formula & space group & case & functional & wavenumber below which modes carry 50% of the heat in a polycrystal with 100 nm grains [cm^-1] & wavenumber below which modes carry 90% of the heat in a polycrystal with 100 nm grains [cm^-1] \\
\hline
erbium selenite & P-1 & temperature: 300 K & r²SCAN & 42 & 140 \\
KBiSe$_2$ & R-3m & temperature: 300 K & r2SCAN+rVV10 & 60 & 126 \\
AuO & C2/c & temperature: 600 K & r²SCAN & 79 & 179 \\
TiMnRhGe & F-43m & temperature: 600 K & r²SCAN & 127 & 249 \\
NiGa$_2$Se$_4$ & P-3m1 & temperature: 600 K & r2SCAN+rVV10 & 66 & 113 \\
Cu$_2$Si$_2$AsP$_3$ & C2 & temperature: 600 K & r²SCAN & 64 & 143 \\
Fe2Pt2O7 & Fd-3m & at 300 K & r2SCAN+U & 77 & 214 \\
Ca2TaMoO6 & P21/c & at 300 K & r2SCAN+U & 84 & 291 \\
Sc$_3$BO$_6$ & Cmc2$_1$ & temperature: 600 K & r²SCAN & 104 & 453 \\
PaOI$_2$ & R3m & temperature: 300 K & r2SCAN+rVV10 & 66 & 128 \\
AgMnCr4Se8 & F-43m & at 600 K & r²SCAN & 42 & 116 \\
CaYAsSe & R3m & temperature: 300 K & r2SCAN+rVV10 & 92 & 151 \\